{"formula": "Sc4Co3Al16", "sg": "P4/mmm", "xc": "r²SCAN", "shear modulus [GPa]": 79, "Young's modulus [GPa]": 191}
{"formula": "rhombohedral In2 Ti3", "sg": "#166", "xc": "r²SCAN", "volume [Å³/atom]": 19.0}
{"formula": "rhombohedral Al2 C1 N2 Ti5", "sg": "#160", "case": "(10-11) face", "xc": "r²SCAN", "surface energy [J/m2]": 2.12}
{"formula": "orthorhombic B1 Cs1 Li2 S3", "sg": "#62", "xc": "r²SCAN+rVV10, harmonic", "lowest frequency by r2SCAN with dispersion forces among the waves that double the primitive cell (negative if imaginary) [cm⁻¹]": 30.0, "highest phonon at Γ without the LO shift by r2SCAN [cm⁻¹]": 877, "lowest optical phonon at Γ (negative if imaginary) by r2SCAN [cm⁻¹]": 35, "mean phonon frequency by r2SCAN [cm⁻¹]": 294, "zero-point energy by r2SCAN [meV per atom]": 54.7, "ratio of the lowest phonon gap's upper edge to its lower by r2SCAN with dispersion forces (1 if there is no gap)": 1.38}